{"formula": "platinum dialuminide", "sg": "Fm-3m, No. 225", "case": "H bound to the Al vacancy, H with 1 Pt and 1 Al neighbors", "xc": "r²SCAN", "d_min(H-Pt) [Å]": 1.74, "d_min(H-Al) [Å]": 1.87, "H offset from the closest perfect-lattice Al position (a vacancy) [Å]": 1.21}